Hf0.5Zr0.5O2 in the tetragonal P42/nmc structure with Y replacing 6.25% of the cations and H replacing 3.12% of the anions (0 GPa, Hf15Zr15Y2O62H2 quasirandom supercell, single configuration) was studied in GGA-PBEsol (remark: not checked against measurements), where its direction-averaged optical permittivity equals 5.36.

Within HSE, ZrO2 with the monoclinic P21/c structure and dual cation substitution by Sr (3.12%) and Nb (6.25%) (0 GPa, Zr29Nb2SrO64 quasirandom supercell, single configuration) (remark: not checked against measurements) is found to have a direction-averaged optical permittivity of 4.56.

Within r²SCAN, HfO2 in the tetragonal P42/nmc phase with 6.25% strontium and 12.5% tantalum substitution on the cation sublattice (0 GPa, Hf26Ta4Sr2O64 quasirandom supercell, single configuration) (remark: not checked against measurements; the tetragonal cell is distorted, and is tetragonal only on average) is found to have a direction-averaged optical permittivity of 4.81.

tetragonal (P42/nmc) Hf0.5Zr0.5O2 co-doped with La on 12.5% and Ti on 6.25% of the cation sites, with compensating vacancies on 3.12% of the O sites (0 GPa, Hf13Zr13La4Ti2O62 quasirandom supercell, single configuration) was studied in DFT-LDA (remark: not checked against measurements; the tetragonal cell is distorted, and is tetragonal only on average), where its direction-averaged optical permittivity equals 5.36.

Within HSE, the polar Pca2₁ phase of Hf0.5Zr0.5O2 with 6.25 cat.% Al and Cl on 3.12% of anion sites (0 GPa, Hf15Zr15Al2O62Cl2 quasirandom supercell, single configuration) (remark: not checked against measurements) is found to have a direction-averaged optical permittivity of 4.47.

Within GGA-PBEsol, monoclinic (P21/c) ZrO2 where Al occupies 3.12% of the cation sites and Cl occupies 1.56% of the anion sites (0 GPa, Zr31AlO63Cl quasirandom supercell, single configuration) (remark: not checked against measurements) is found to have a direction-averaged optical permittivity of 5.26.

tetragonal (P42/nmc) ZrO2 with Sn on 6.25% of the cation sites (clamped to the polar phase's (111) plane at +2% biaxial strain, in its own lowest orientation, one quasi-random Zr30Sn2O64 cell) was studied in DFT-LDA (remark: not checked against measurements; the tetragonal cell is distorted, and is tetragonal only on average), where its direction-averaged optical permittivity equals 5.47.

polar orthorhombic (Pca21) HfO2 with Sc on 6.25% of the cation sites and V on 6.25% of the cation sites (stress-free, one quasi-random Hf28Sc2V2O64 cell) was studied in HSE (remark: not checked against measurements), where its direction-averaged optical permittivity equals 4.53.